Calculated properties

| crystal | space group | theory | logarithmic volume derivative of the magnetic moment | bulk modulus B [GPa] |
|---|---|---|---|---|
| ScHfAu | No. 99 | r2SCAN meta-GGA | -0.01 | 108 |
| CoNiP | F-43m | r2SCAN meta-GGA | 4.52 | 199 |
| NiPt2Zn | P4/mmm | r2SCAN meta-GGA | 1.02 | 212 |
| Ti4Ru3Pd | Pmmm | r2SCAN meta-GGA | 10.7 | 210 |
| TaMn4Ga | No. 216 | r2SCAN meta-GGA | 2.27 | 130 |
| SrMnAs2 | No. 129 | r2SCAN meta-GGA | 0.43 | 51.5 |
| CaNiTi(PO4)3 | No. 161 | r2SCAN+U | 2.16 | 121 |
| Ca2Ni2O5 | No. 55 | r2SCAN+U | 1.54 | 121 |
| Co4Pt3 | No. 139 | r2SCAN meta-GGA | 0.44 | 226 |
| Ni4Pt3 | No. 146 | r2SCAN meta-GGA | 0.54 | 209 |
| BaMnSi | No. 129 | r2SCAN+rVV10 | 0.23 | 31.1 |
| V6GaSi | No. 38 | r2SCAN meta-GGA | 8.44 | 173 |
| Al2IrO6 | P42/mnm | r2SCAN meta-GGA | 1.47 | 244 |
| CoIr4 | No. 166 | r2SCAN meta-GGA | 1.23 | 335 |
| ScCrMn | No. 24 | r2SCAN meta-GGA | 0.92 | 60.1 |
| Nb2CoP | No. 11 | r2SCAN meta-GGA | 3.36 | 224 |